First-principles data

Calculations on Hf4PdC3 [R-3m] with r²SCAN yield an absorption of a small sphere in water (400 to 700 nm) of 18 μm²/μm³ and an absorption of a small sphere in water (700 to 1350 nm) of 6.1 μm²/μm³.
Calculations on monoclinic Fe(OH)Br [C2/m] with r2SCAN+U+rVV10 yield a field gradient Vzz (Fe) of 16.8 ×10²¹ V/m², a field gradient's asymmetry (Fe) of 0.23, a field gradient Vzz (O) of 10.5 ×10²¹ V/m², a field gradient's asymmetry (O) of 0.30, a quadrupole coupling size (O) of 6.49 MHz and a highest NQR line (O) of 1.91 MHz.
Calculations on NaGaGe2O6 clinopyroxene with r²SCAN yield a mean Bader basin volume (Na) of 8.1 Å³, a mean Bader basin volume (Ga) of 7.1 Å³, a mean Bader basin volume (Ge) of 7.5 Å³ and a mean Bader basin volume (O) of 14.0 Å³.
With r²SCAN, we obtain for monoclinic PuTi2O6 [C2/m] a site moments (Pu) of 3.58 μB.
Calculations on monoclinic C8H6CaO5 [P21/c] with r2SCAN+rVV10 yield a mean Bader basin volume (Ca) of 12.0 Å³, a mean Bader basin volume (H) of 5.3 Å³, a mean Bader basin volume (C) of 9.6 Å³ and a mean Bader basin volume (O) of 17.4 Å³.
Calculations on trigonal PbPdUO6 [P-31c] with HSE yield a calculated band gap of 2.4 eV.
Calculations on monoclinic Cs3LaNp2Se6 [C2/m] with r2SCAN+rVV10 shifted to the HSE06 gap yield a refractive index at long wavelengths of 2.34, an electronic permittivity of 5.48, a refractive index at 589 nm of 2.65, a birefringence at long wavelengths of 0.241, a birefringence at 589 nm of 0.510 and an onset of direct absorption at 1 per μm of 1.85 eV.
Calculations on tetragonal SrCaMnNbO6 [I-4m2] with r2SCAN+U yield a nearest neighbours (Mn–O) of 1.90 Å, a nearest neighbours (Nb–O) of 1.96 Å, a nearest neighbours (Ca–O) of 2.74 Å and a nearest neighbours (Sr–O) of 2.74 Å.
With r²SCAN, we obtain for BaTeO4 [I41/a] a calculated band gap of 3.4 eV.
With r²SCAN, we obtain for tetragonal BaNiSe2 [P4/nmm] a bulk modulus of 44 GPa.
Calculations on tetragonal Y2Ni3IrGa4 [P-4m2] with r²SCAN yield a formation energy of -0.7 eV/atom.
Calculations on monoclinic AgTe2S4 [C2/m] with r2SCAN+rVV10 yield a states at the Fermi level per eV per atom of its element (Ag 4d) of 0.008, a states at the Fermi level per eV per atom of its element (Te 5s) of 0.004, a states at the Fermi level per eV per atom of its element (Te 5p) of 0.049 and a states at the Fermi level per eV per atom of its element (S 3p) of 0.023.
Calculations on UCo6Ge6 [P6/mmm] with r²SCAN yield an absorption of a small sphere in water (400 to 700 nm) of 12 μm²/μm³ and an absorption of a small sphere in water (700 to 1350 nm) of 5.1 μm²/μm³.
Calculations on rhombohedral KEuS2 [R-3m] with r2SCAN+rVV10 yield a colour CIELAB (L*) of 41, a colour CIELAB (a*) of 3, a colour CIELAB (b*) of -8 and a colour CIELAB (C*) of 9.
Calculations on hexagonal Sc2TiB6 [P6/mmm] with r²SCAN yield a field gradient Vzz (Sc) of 1.00 ×10²¹ V/m², a field gradient's asymmetry (Sc) of 0.00, a quadrupole coupling size (Sc) of 5.32 MHz, a highest NQR line (Sc) of 1.14 MHz, a field gradient Vzz (Ti) of 2.76 ×10²¹ V/m² and a field gradient's asymmetry (Ti) of 0.00.
Calculations on Sc12TiAl3 [P4/mmm] with r²SCAN yield a bulk modulus of 64 GPa.
With r²SCAN, we obtain for La6RuAu2 [P21/c] a field gradient Vzz (Ru) of 2.77 ×10²¹ V/m², a field gradient's asymmetry (Ru) of 0.87, a quadrupole coupling size (Ru) of 30.8 MHz and a highest NQR line (Ru) of 8.31 MHz.
Calculations on phenakite-type beryllium phosphorus nitride with r²SCAN yield a bulk over shear modulus of 1.59, a longitudinal sound speed of 11.6 km/s, a transverse sound speed of 6.77 km/s, a mean sound speed of 7.51 km/s, a Debye temperature of 1064 K and a minimum lattice thermal conductivity of 3.2 W/(m K).
With r²SCAN, we obtain for MgAg2ZnGa [P3m1] a unscreened plasma energy of free electrons of 6.65 eV, a least unscreened plasma energy over polarisations of 6.55 eV, a lowest plasmon of 10.10 eV, a plasmonic quality −ε1/ε2 at 633 nm of 0.02, a sunlight absorbed by an opaque piece of 35 % and a daylight through a 10 nm film of 16 %.
With r²SCAN, we obtain for triclinic Ag2RhV2S6 [P-1] an electron mass (at 6° from [1−10]) of 3.1 m_e, an electron mass (at 11° from [11−1]) of 3.5 m_e and an electron mass (at 9° from [101]) of 6.3 m_e.
With r2SCAN+U, we obtain for Np2ClF6 [Immm] a formation energy of -3.8 eV/atom.
Calculations on triclinic C3H6LiO7P [P-1] with r2SCAN+rVV10 yield a bulk modulus of 20 GPa.
Calculations on Na2CuMgCl5 [Cmc21] with r²SCAN yield an energy above hull of 38 meV/atom, a cohesive energy of 3.34 eV/atom and a density of 2.67 g/cm³.
Calculations on orthorhombic ZrCo5B2 [Immm] with r²SCAN yield a volume of 11 Å³/atom.